Relaxed structures from a DFT study of these cases:
- a Si dangling bond (backed by two Si and one Ge) with added OH near the interface of HfO2/SiO2 on Si0.5Ge0.5(001) strained to Si
- a Si dangling bond (backed by two Si and one Ge) near the interface of HfO2/SiO2 on Si0.5Ge0.5(001) strained to Si

They can include metastable forms and reference structures, such as a clean host or a free molecule. Learned potentials proposed many of the starting structures, and made any amorphous part.

A periodic cell (Ge40H4Hf33O131Si82), relaxed in HSE06:
290
Lattice="10.8885 0 0 0 10.8885 0 1.0953 -0.3708 38.3968" pbc="T T T"
O 2.85 2.727 0.027
O 8.315 8.111 0.076
Si 4.033 3.84 0.176
Si 1.97 7.046 0.247
Si 9.463 9.255 0.153
Si 4.033 9.429 0.242
Si 1.6 1.72 0.282
Si 7.479 1.794 0.445
Si 7.213 6.958 0.357
Si 9.107 3.599 0.458
Si 0.203 8.091 1.449
Si 2.833 0.08 1.511
Ge 5.599 8.213 1.541
Si 8.474 0.027 1.577
Si 5.642 2.734 1.559
Si 3.022 5.475 1.579
Ge 0.07 2.78 1.682
Si 8.304 5.399 1.692
Si 4.251 1.367 2.925
Si 9.761 6.776 2.945
Ge 1.538 9.502 2.894
Ge 1.548 4.185 2.982
Ge 4.314 6.825 3.036
Ge 7.013 9.589 2.952
Ge 9.748 1.302 3.116
Ge 6.925 4.077 3.075
Si 2.911 2.733 4.31
Si 8.383 8.156 4.299
Si 5.581 0.012 4.354
Si 8.357 2.723 4.424
Si 0.166 5.477 4.415
Si 2.921 8.211 4.363
Ge 5.63 5.472 4.506
Ge 0.255 10.824 4.46
Ge 6.977 1.347 5.767
Ge 1.612 1.399 5.811
Ge 4.183 4.078 5.807
Si 9.719 4.085 5.796
Ge 1.568 6.834 5.765
Ge 7.065 6.865 5.831
Si 4.27 9.54 5.781
Ge 9.67 9.489 5.797
Si 2.953 0.009 7.196
Si 8.353 0.016 7.177
Ge 5.614 2.728 7.19
Si 11.054 2.722 7.19
Si 8.395 5.439 7.201
Si 2.898 5.493 7.201
Si 5.613 8.189 7.194
Ge 11.07 8.152 7.219
Ge 4.266 1.373 8.638
Si 9.697 1.356 8.571
Ge 1.552 4.103 8.574
Ge 6.997 4.107 8.607
Si 4.273 6.809 8.584
Ge 7.021 9.535 8.585
Ge 1.567 9.553 8.605
Ge 9.696 6.795 8.655
Ge 5.68 0.019 10.038
Si 11.005 -0.02 9.966
Si 8.344 2.691 9.971
Si 2.945 2.805 9.995
Si 5.595 5.453 9.995
Si 2.948 8.169 9.975
Si 8.357 8.197 10.034
Ge 11.084 5.43 10.062
Ge 1.549 1.367 11.24
Si 4.299 4.115 11.443
Ge 9.623 4.063 11.41
Ge 6.967 6.814 11.392
Ge 1.595 6.851 11.427
Ge 4.299 9.514 11.41
Si 9.688 9.54 11.44
Ge 7.038 1.386 11.501
Si 2.932 0.086 12.649
Ge 11.043 2.633 12.707
Si 2.979 5.507 12.818
Si 8.303 5.47 12.809
Si 11.055 8.186 12.798
Si 8.341 -0.06 12.911
Si 5.617 2.743 12.869
Ge 5.662 8.177 12.918
Ge 1.558 4.066 14.01
Ge 1.621 9.601 14.033
Si 4.259 1.304 14.16
Si 9.696 6.814 14.157
Ge 9.745 1.276 14.258
Ge 6.964 4.123 14.292
Ge 4.207 6.87 14.381
Ge 7.041 9.521 14.48
Si 10.895 5.21 15.336
Si 2.646 2.501 15.369
Si 0.553 0.185 15.512
Si 8.692 2.979 15.477
Si 3.266 8.781 15.526
Si 5.066 10.427 15.542
Si 5.854 5.765 15.649
Si 8.267 7.823 15.761
O 1.569 1.397 15.906
O 9.806 4.102 15.93
O 7.063 6.772 16.069
H 0.743 5.856 16.442
O 3.087 3.3 16.714
O 8.132 2.234 16.821
O 11.22 10.273 16.925
O 2.502 8.681 17.001
O 5.233 -0.054 17.129
O 5.157 5.392 17.067
O 8.957 8.057 17.243
H 6.025 0.387 17.442
Si 1.308 9.37 17.873
Si 7.883 2.729 18.339
Si 2.611 3.369 18.258
O 6.493 3.549 18.301
O 10.061 5.905 18.329
O 1.093 3.981 18.374
Si 5.326 4.649 18.477
Si 9.82 7.495 18.508
O 11.254 8.238 18.539
O 9.26 3.461 18.806
O 2.683 1.894 18.881
O 3.835 4.201 18.951
Si 10.536 4.486 18.966
O 1.98 10.25 19.049
O 7.492 1.46 19.242
O 5.936 5.59 19.642
Si 2.093 0.764 19.85
O 9.043 7.755 19.938
O 0.594 1.282 20.225
O 6.703 10.075 20.297
O 10.751 4.713 20.538
Si 7.56 0.549 20.569
O 9.154 0.276 20.771
Si 6.403 5.195 21.144
O 2.963 0.609 21.195
Si 10.417 1.044 21.386
O 7.847 4.54 21.402
Si 9.225 7.993 21.536
Hf 6.024 8.801 21.618
O 5.304 4.166 21.778
O 6.402 6.666 21.844
O 7.088 1.228 21.945
O 10.388 8.948 21.928
O 3.28 5.774 22.001
O 10.059 2.424 22.231
Hf 9.74 4.474 22.151
O 4.181 8.243 22.214
O 9.34 6.581 22.383
O 7.881 8.565 22.357
O 2.872 3.167 22.51
Si 3.912 4.384 22.532
O 1.586 7.716 22.478
O 11.061 0.285 22.666
Si 3.046 7.202 22.702
O 5.452 10.265 22.898
Hf 3.159 1.052 23.108
O 11.303 4.82 23.476
Hf 0.724 9.245 23.452
O 2.62 9.973 23.607
Hf 7.608 6.65 23.656
Hf 6.606 0.863 23.843
O 4.918 1.948 23.898
O 1.605 1.832 24.049
O 3.866 4.616 24.184
O 6.499 5.024 24.155
Hf 10.46 1.554 24.283
O 8.429 1.996 24.324
O 8.881 4.88 24.27
O 3.378 7.225 24.373
O 5.91 7.622 24.379
Hf 4.473 9.207 24.449
Hf 1.867 3.843 24.505
O 11.491 7.84 24.985
Hf 10.453 6.044 25.059
O 8.76 7.454 25.111
O 10.666 10.621 25.063
O 6.246 10.172 25.216
Hf 7.525 3.621 25.343
Hf 5.071 5.932 25.321
O 3.737 0.346 25.391
O 11.029 3.079 25.588
O 6.601 1.691 25.849
O 1.404 5.497 25.784
Hf 4.565 2.2 26.033
O 2.74 3.016 26.218
O 5.612 4.02 26.26
Hf 2.185 7.329 26.337
O 3.737 8.788 26.349
O 6.729 6.278 26.657
O 3.783 6.04 26.837
O 8.637 9.776 26.848
O 9.815 6.006 26.934
Hf 6.854 -0.234 27.078
Hf 8.331 7.59 27.111
Hf 10.557 10.436 27.117
O 1.486 0.782 27.183
O 8.014 3.763 27.237
O 1.31 9.13 27.199
Hf 3.048 10.481 27.237
O 9.958 1.465 27.368
Hf 0.966 2.72 27.488
O 4.722 0.907 27.671
O 6.534 8.833 27.887
Hf 6.541 4.927 28.226
O 10.004 7.942 28.349
O 1.971 6.911 28.394
O 7.289 1.149 28.505
O 10.415 3.922 28.528
O 2.271 3.795 28.645
Hf 8.902 2.506 28.706
O 4.939 3.688 28.796
Hf 3.408 5.479 28.819
O 8.055 6.182 28.874
Hf 9.987 5.865 29.075
O 5.248 6.405 29.172
O 2.802 9.726 29.199
O 10.653 10.336 29.196
Hf 0.862 8.518 29.304
Hf 5.627 1.89 29.53
O 0.953 1.876 29.684
O 7.328 3.472 29.737
Hf 5.801 8.342 29.717
O 5.436 10.493 29.975
O 3.762 1.516 30.223
O 11.095 6.943 30.439
Hf 2.389 2.978 30.527
O 9.298 1.876 30.593
O 2.928 5.113 30.702
O 7.41 8.221 30.702
Hf 3.641 10.374 30.848
Hf 10.924 0.492 30.909
O 9.574 4.652 31.083
O 4.446 8.489 31.22
O 0.932 9.363 31.211
O 5.886 2.502 31.573
Hf 7.961 3.244 31.727
O 1.978 0.851 31.926
O 1.099 3.692 31.987
Si 10.617 4.497 32.295
Si 7.748 8.412 32.267
O 3.543 3.393 32.387
O 7.11 4.924 32.42
O 9.206 7.849 32.524
Hf 11.195 7.869 32.472
O 9.913 0.101 32.602
O 2.433 7.219 32.587
O 7.501 9.955 32.648
Si 4.861 2.604 32.842
Hf 2.55 5.192 32.784
O 11.276 5.814 32.94
O 7.847 1.709 32.958
O 3.249 9.845 33.021
O 6.544 7.593 33.084
O 4.282 1.124 33.205
Si 8.445 0.251 33.252
Si 2.776 0.477 33.315
O 4.769 5.958 33.272
Hf 4.094 7.958 33.286
O 9.816 3.579 33.401
Si 6.416 5.945 33.425
O 5.455 3.313 34.184
O 11.214 8.711 34.268
O 1.951 0.779 34.631
O 2.478 5.212 34.743
O 7.222 5.848 34.839
O 8.298 0.068 34.874
Si 10.022 3.426 35.062
O 3.458 7.623 35.142
O 11.543 2.871 35.418
O 8.826 2.5 35.586
O 9.67 4.904 35.593
O 9.297 7.454 35.587
O 3.515 2.522 35.666
Si 5.139 2.784 35.71
Si 10.79 8.132 35.703
O 6.229 1.563 35.831
Si 1.987 1.938 35.773
Si 8.524 6.049 35.8
Si 2.485 6.46 35.765
Si 7.839 1.24 35.883
O 11.868 6.984 36.057
O 5.468 3.769 36.969
O 10.842 9.2 36.957
O 1.906 1.225 37.224
O 2.904 5.89 37.228
O 7.914 5.956 37.3
O 8.156 0.785 37.388
H 5.73 9.608 37.395
H 10.666 3.642 37.517
O 4.001 7.948 38.23
